Relaxed structures from a DFT study of these cases:
- Ni in place of one Si atom in the top plane of the Co/Si-terminated CoSi2(110) surface
- Ni in place of one Si atom 1.9 Å below the Co/Si-terminated CoSi2(110) surface
- Ni in place of one Si atom 3.8 Å below the Co/Si-terminated CoSi2(110) surface

They can include metastable forms, forms that only their symmetry keeps from distorting, and reference structures, such as a clean host or a free molecule. Many lattices were held, and may come from another functional. Learned potentials proposed many of the starting structures, and made any amorphous part.

A slab (24 Co, 1 Ni and 47 Si atoms), relaxed in rev-vdW-DF2 with the first 24 atoms held:
72
Lattice="9.2596 0 0 -3.0865 8.73 0 0 0 23" pbc="T T F"
Si 0.772 1.091 5.5
Co 3.086 1.091 5.5
Si 5.401 1.091 5.5
Co 0 3.274 5.5
Si 2.315 3.274 5.5
Si 6.945 3.274 5.5
Si -0.772 5.456 5.5
Si 3.858 5.456 5.5
Co 6.173 5.456 5.5
Si 0.772 7.639 5.5
Co 3.086 7.639 5.5
Si 5.402 7.639 5.5
Co 0 0 7.39
Si 2.315 0 7.39
Si 6.945 0 7.39
Si -0.772 2.183 7.39
Si 3.858 2.183 7.39
Co 6.173 2.183 7.39
Si 0.772 4.365 7.39
Co 3.087 4.365 7.39
Si 5.401 4.365 7.39
Si -2.315 6.548 7.39
Co 0 6.548 7.39
Si 2.315 6.548 7.39
Si 0.769 1.08 9.293
Co 3.091 1.084 9.296
Si 5.41 1.097 9.293
Co -0.02 3.246 9.267
Si 2.319 3.27 9.288
Si 6.935 3.267 9.294
Si 3.851 5.442 9.297
Si -0.776 5.459 9.288
Co 6.165 5.459 9.295
Si 0.761 7.628 9.297
Si 5.404 7.65 9.294
Co 3.098 7.654 9.256
Si 0.73 4.307 11.086
Si 2.344 6.588 11.072
Co 0.002 0.007 11.199
Si -0.76 2.201 11.228
Si 3.85 2.199 11.188
Co 6.178 2.187 11.198
Co 3.024 4.383 11.234
Si 5.378 4.361 11.178
Si -2.296 6.548 11.184
Co 0.038 6.496 11.234
Si -0.767 8.709 11.182
Si 3.856 8.728 11.193
Co 3.09 1.096 13.049
Co 6.175 5.462 13.039
Co 3.022 7.55 13.016
Si 0.778 1.093 13.105
Si 5.415 1.07 13.106
Co 0.049 3.344 13.1
Si 6.943 3.283 13.105
Ni 1.529 5.437 13.098
Si 3.953 5.449 13.101
Si 5.376 7.645 13.104
Si 0.732 7.725 13.103
Si 2.34 3.206 13.188
Si -0.845 5.457 13.185
Si 8.467 2.152 14.833
Co 3.137 4.444 14.914
Co 0.054 6.618 14.914
Si 3.811 8.666 14.936
Co 9.228 0.005 14.951
Si 3.878 2.203 14.953
Co 6.188 2.158 14.951
Si 5.409 4.364 14.988
Si -2.31 6.566 14.953
Si -0.782 8.728 14.986
Si 2.374 6.636 15.17

A slab (24 Co, 1 Ni and 47 Si atoms), relaxed in rev-vdW-DF2 with the first 24 atoms held:
72
Lattice="9.2596 0 0 -3.0865 8.73 0 0 0 23" pbc="T T F"
Si 0.772 1.091 5.5
Co 3.086 1.091 5.5
Si 5.401 1.091 5.5
Co 0 3.274 5.5
Si 2.315 3.274 5.5
Si 6.945 3.274 5.5
Si -0.772 5.456 5.5
Si 3.858 5.456 5.5
Co 6.173 5.456 5.5
Si 0.772 7.639 5.5
Co 3.086 7.639 5.5
Si 5.402 7.639 5.5
Co 0 0 7.39
Si 2.315 0 7.39
Si 6.945 0 7.39
Si -0.772 2.183 7.39
Si 3.858 2.183 7.39
Co 6.173 2.183 7.39
Si 0.772 4.365 7.39
Co 3.087 4.365 7.39
Si 5.401 4.365 7.39
Si -2.315 6.548 7.39
Co 0 6.548 7.39
Si 2.315 6.548 7.39
Si 0.765 1.091 9.29
Co 3.083 1.088 9.28
Si 5.398 1.084 9.272
Co -0.005 3.27 9.306
Si 2.312 3.269 9.282
Si 6.946 3.279 9.277
Si -0.775 5.455 9.281
Si 3.854 5.453 9.288
Co 6.168 5.464 9.292
Si 0.775 7.641 9.276
Co 3.089 7.636 9.269
Si 5.404 7.652 9.296
Co 6.173 2.174 11.147
Si 2.32 6.544 11.15
Co 0.002 0.02 11.203
Si 6.953 0.002 11.155
Si -0.745 2.211 11.239
Si 3.851 2.179 11.178
Si 0.769 4.356 11.198
Co 3.078 4.355 11.176
Si 5.389 4.372 11.176
Co 0.004 6.551 11.158
Si 6.937 6.551 11.193
Si -0.778 8.726 11.165
Co 3.085 1.059 13.038
Si 6.893 3.225 13.005
Si -0.737 5.495 13.047
Co 3.096 7.636 13.008
Si 0.764 1.101 13.13
Si 5.404 1.086 13.087
Si 2.302 3.26 13.089
Co 6.168 5.444 13.069
Si 3.838 5.456 13.078
Si 0.785 7.614 13.085
Si 5.411 7.648 13.115
Co 0 3.332 13.156
Si 3.848 2.182 14.903
Co 6.169 2.207 14.931
Si 5.26 4.326 14.937
Co 3.025 4.397 14.917
Ni 7.6 4.355 14.919
Co 0.022 6.488 14.93
Si 2.332 6.604 14.948
Si -0.752 8.655 14.917
Si 3.84 8.724 14.925
Si -0.758 2.164 14.99
Si -2.302 6.598 14.99
Co -3.084 8.725 14.992

A slab (24 Co, 1 Ni and 47 Si atoms), relaxed in rev-vdW-DF2 with the first 24 atoms held:
72
Lattice="9.2596 0 0 -3.0865 8.73 0 0 0 23" pbc="T T F"
Si 0.772 1.091 5.5
Co 3.086 1.091 5.5
Si 5.401 1.091 5.5
Co 0 3.274 5.5
Si 2.315 3.274 5.5
Si 6.945 3.274 5.5
Si -0.772 5.456 5.5
Si 3.858 5.456 5.5
Co 6.173 5.456 5.5
Si 0.772 7.639 5.5
Co 3.086 7.639 5.5
Si 5.402 7.639 5.5
Co 0 0 7.39
Si 2.315 0 7.39
Si 6.945 0 7.39
Si -0.772 2.183 7.39
Si 3.858 2.183 7.39
Co 6.173 2.183 7.39
Si 0.772 4.365 7.39
Co 3.087 4.365 7.39
Si 5.401 4.365 7.39
Si -2.315 6.548 7.39
Co 0 6.548 7.39
Si 2.315 6.548 7.39
Si 0.77 1.089 9.267
Co 3.082 1.084 9.29
Si 5.39 1.098 9.282
Co -0.005 3.267 9.29
Si 2.313 3.272 9.268
Si 6.936 3.271 9.296
Si -0.761 5.448 9.282
Si 3.873 5.477 9.265
Co 6.182 5.47 9.291
Si 0.772 7.63 9.296
Co 3.096 7.652 9.291
Si 5.427 7.675 9.327
Co 3.109 4.396 11.143
Si 6.929 0.02 11.153
Co 0.044 0.063 11.222
Si 3.833 2.176 11.185
Co 6.129 2.183 11.193
Si 8.449 2.177 11.172
Si 0.774 4.34 11.185
Si 5.417 4.371 11.171
Si -2.291 6.54 11.154
Co 0.015 6.506 11.193
Si 2.315 6.565 11.171
Si -0.763 8.691 11.172
Si 5.349 7.565 12.889
Si 2.35 3.323 13.002
Co 2.892 1.103 13.054
Si 5.281 1.114 13.085
Co 0.076 3.095 13.054
Si 6.98 3.248 13.075
Si -0.71 5.351 13.085
Si 3.85 5.444 13.077
Co 6.199 5.446 13.096
Si 0.735 7.663 13.075
Co 3.068 7.659 13.096
Co 0.289 0.409 14.007
Si 7.259 0.173 14.63
Si -2.256 6.901 14.63
Co 6.204 2.168 14.944
Co 3.067 4.337 14.925
Si 5.349 4.292 14.854
Si 2.263 6.474 14.854
Co -0.023 6.572 14.944
Si 2.355 0.009 15.017
Si -0.777 2.223 15.017
Si 3.923 2.173 15.005
Ni 1.603 2.267 14.998
Si 0.741 4.423 15.005

A slab (24 Co, 1 Ni and 47 Si atoms), relaxed in rev-vdW-DF2 with the first 24 atoms held:
72
Lattice="9.2596 0 0 -3.0865 8.73 0 0 0 23" pbc="T T F"
Si 0.772 1.091 5.5
Co 3.086 1.091 5.5
Si 5.401 1.091 5.5
Co 0 3.274 5.5
Si 2.315 3.274 5.5
Si 6.945 3.274 5.5
Si -0.772 5.456 5.5
Si 3.858 5.456 5.5
Co 6.173 5.456 5.5
Si 0.772 7.639 5.5
Co 3.086 7.639 5.5
Si 5.402 7.639 5.5
Co 0 0 7.39
Si 2.315 0 7.39
Si 6.945 0 7.39
Si -0.772 2.183 7.39
Si 3.858 2.183 7.39
Co 6.173 2.183 7.39
Si 0.772 4.365 7.39
Co 3.087 4.365 7.39
Si 5.401 4.365 7.39
Si -2.315 6.548 7.39
Co 0 6.548 7.39
Si 2.315 6.548 7.39
Si 3.824 5.406 9.199
Si 5.442 7.672 9.215
Si 0.766 1.062 9.311
Co 3.092 1.117 9.285
Si 5.401 1.079 9.278
Co 0.007 3.245 9.295
Si 2.314 3.291 9.31
Si 6.941 3.29 9.268
Si -0.794 5.427 9.256
Co 6.154 5.496 9.338
Si 0.715 7.633 9.303
Co 3.068 7.593 9.348
Si 5.44 4.281 11.147
Ni 4.604 6.546 11.125
Si 2.293 0.024 11.163
Si 6.936 0.094 11.152
Si -0.723 2.091 11.182
Si 3.865 2.232 11.169
Co 6.203 2.179 11.167
Si 0.745 4.376 11.163
Co 3.094 4.475 11.199
Co -0.272 6.535 11.197
Si 2.03 6.548 11.167
Co 6.174 8.584 11.208
Co 6.224 5.576 12.836
Co 3.111 7.575 12.912
Co 3.109 1.099 13
Co 0.032 3.252 13.014
Si 0.792 1.061 13.111
Si 5.424 1.077 13.08
Si 2.349 3.29 13.105
Si 6.966 3.306 13.058
Si 0.749 7.635 13.103
Si -0.75 5.446 13.16
Si 3.871 5.413 13.189
Si 5.453 7.703 13.209
Si -0.739 2.204 14.935
Si 3.865 2.153 14.939
Co 6.196 2.208 14.899
Si 0.806 4.35 14.933
Si 5.524 4.463 14.864
Si 6.938 6.498 14.932
Si 3.822 8.683 14.925
Co 0.037 0.026 15.028
Si 2.376 0.064 14.975
Co 3.143 4.357 14.993
Co 0.033 6.564 14.975
Si 2.368 6.613 14.959

A slab (24 Co, 1 Ni and 47 Si atoms), relaxed in rev-vdW-DF2 with the first 24 atoms held:
72
Lattice="9.2596 0 0 -3.0865 8.73 0 0 0 23" pbc="T T F"
Si 0.772 1.091 5.5
Co 3.086 1.091 5.5
Si 5.401 1.091 5.5
Co 0 3.274 5.5
Si 2.315 3.274 5.5
Si 6.945 3.274 5.5
Si -0.772 5.456 5.5
Si 3.858 5.456 5.5
Co 6.173 5.456 5.5
Si 0.772 7.639 5.5
Co 3.086 7.639 5.5
Si 5.402 7.639 5.5
Co 0 0 7.39
Si 2.315 0 7.39
Si 6.945 0 7.39
Si -0.772 2.183 7.39
Si 3.858 2.183 7.39
Co 6.173 2.183 7.39
Si 0.772 4.365 7.39
Co 3.087 4.365 7.39
Si 5.401 4.365 7.39
Si -2.315 6.548 7.39
Co 0 6.548 7.39
Si 2.315 6.548 7.39
Si 0.767 1.106 9.283
Co 3.086 1.09 9.285
Si 5.408 1.094 9.29
Co -0.003 3.282 9.285
Si 2.315 3.281 9.29
Si 6.942 3.271 9.273
Si -0.782 5.47 9.303
Si 3.857 5.453 9.273
Co 6.17 5.452 9.262
Si 0.788 7.639 9.283
Co 3.095 7.639 9.285
Si 5.418 7.633 9.303
Si 6.944 0.023 11.158
Co 9.252 0.017 11.183
Si -0.762 2.16 11.164
Si 3.869 2.197 11.168
Co 6.184 2.197 11.179
Si 0.794 4.372 11.158
Co 3.097 4.38 11.179
Si 5.413 4.382 11.162
Ni -2.313 6.55 11.161
Co 0.019 6.546 11.183
Si 2.291 6.549 11.164
Si -0.795 8.697 11.166
Co 3.087 1.092 13.017
Co -0.003 3.285 13.018
Co 6.171 5.453 13.044
Co 3.099 7.639 13.019
Si 0.769 1.101 13.098
Si 5.412 1.104 13.09
Si 2.323 3.287 13.09
Si 6.942 3.263 13.098
Si 3.849 5.449 13.098
Si -0.767 5.48 13.082
Si 0.782 7.639 13.098
Si 5.423 7.651 13.082
Si 2.33 0.02 14.919
Si -0.76 2.2 14.92
Si 3.855 2.177 14.914
Si 0.761 4.366 14.909
Si 5.405 4.369 14.897
Si -2.306 6.56 14.908
Si 2.328 6.563 14.919
Si 3.863 8.721 14.908
Co 0.009 0.01 14.969
Co 6.178 2.184 14.971
Co 3.086 4.369 14.97
Co 0.006 6.559 14.969
